triclinic Sc2SbS5 (P-1, #2) by r2SCAN+rVV10 => formation energy -1.43 eV/atom
tetragonal FeGa (P4/mmm, #123) by r2SCAN => density 7.99 g/cm³, energy above competing phases 89 meV/atom, cohesive energy 3.78 eV/atom, states at Fermi level 0.37 per eV per atom
hexagonal Sn3Se5 (P-6m2, #187) by r2SCAN+rVV10 => magnetic moment 0.00 μB/atom
hexagonal calcium fluoride (P-62m, #189) by r2SCAN => bulk modulus 98 GPa [expt.: CaF2 (fluorite, Fm-3m): bulk modulus = 83 GPa]
monoclinic FeNbO2F4 (Pc, #7) by r2SCAN+U+rVV10 => density 4.12 g/cm³, energy above competing phases 66 meV/atom
rhombohedral FeAlGe2 (R-3m, #166) by r2SCAN => volume 17.9 Å³/atom
orthorhombic CoAgGe (Pnma, #62) by r2SCAN (remark: the magnetic order is undecided) => magnetic moment 0.00 μB/atom
Sr2YMnO5 (Cmcm) by r2SCAN+U => density 4.88 g/cm³, energy above competing phases 167 meV/atom
Cs3MnCl5 (I4/mcm), (101) surface by r2SCAN+U+rVV10 => surface energy 0.25 J/m2
trigonal Ba3Fe3CrW3O18 (P3, #143) by r2SCAN+U => calculated band gap 1.98 eV
triclinic Ba2CaRuSb3 (P1, #1), compare: mixture by PBEsol => volume in PBEsol 31.65 Å³ per atom, formation energy in PBEsol -0.795 eV per atom
tetragonal Ti3InBi (I4/mmm, #139) by r2SCAN+rVV10 => formation energy -0.26 eV/atom
tetragonal ZnHfRuO6 (P42nm, #102) by r2SCAN (remark: the magnetic order is undecided) => largest atomic moment 1.06 μB, magnetisation 0.00 T, size of the spin polarisation at Fermi level 0.00 %, lead of parallel spins over the best other order -1 meV per magnetic atom
tetragonal Sr2TiSiO6 (I41/amd, #141) by r2SCAN => volume 10.8 Å³/atom
monoclinic NbV3S8 (Cm, #8) by r2SCAN => volume 19.4 Å³/atom
hexagonal CrRuP (P-62m, #189) by r2SCAN => volume 13.2 Å³/atom
tetragonal Co3Rh5 (P-4m2, #115) by r2SCAN => formation energy 0.21 eV/atom
Ti2Mn2FeAl (Cmcm), (010) surface by r2SCAN => work function 4.14 eV
hexagonal Ti2Cr2GaC3 (P63/mmc, #194) by PBEsol => shear modulus 149 GPa, Young's modulus 359 GPa
tetragonal Ba3HfSe5 (P4/mbm, #127) by r2SCAN => volume 32.7 Å³/atom
monoclinic As2Se2S (100) surface (C2/m, #12) by r2SCAN+rVV10 => ionization potential 5.36 eV
Au2UTe6 (C2/m) by r2SCAN+rVV10 => formation energy -0.32 eV/atom
orthorhombic BiGa2O5 (Pnma, #62) by r2SCAN+rVV10 => formation energy -1.73 eV/atom
triclinic Ba2TaO5 (P-1, #2) by r2SCAN => volume 15.6 Å³/atom
trigonal ZnGaAlO4 (P3m1, #156) by r2SCAN => density 5.31 g/cm³, energy above competing phases 109 meV/atom, cohesive energy 5.10 eV/atom
orthorhombic NaLaTc2O6 (Pmn21, #31) by HSE06 => calculated band gap 2.58 eV
tetragonal Rb2K3Ag4TbCu4F32 (P4, #75) by HSE06 => volume 16.8 Å³/atom
tetragonal Sc5PdH4 (P4/mmm, #123) by r2SCAN => formation energy -0.59 eV/atom
SiAs2S5 (P21/c) by r2SCAN+rVV10 => formation energy -0.37 eV/atom
monoclinic SrHfSnS5 (P21, #4) by r2SCAN => magnetic moment 0.00 μB/atom
Cu3MgGe2O8 (P43212) by r2SCAN+U => largest atomic moment 0.72 μB, magnetisation 0.04 T, lead of parallel spins over the best other order -4 meV per magnetic atom
orthorhombic Hf3Mn2GaN (Imma, #74) by r2SCAN (remark: the magnetic order is undecided) => magnetic moment 0.00 μB/atom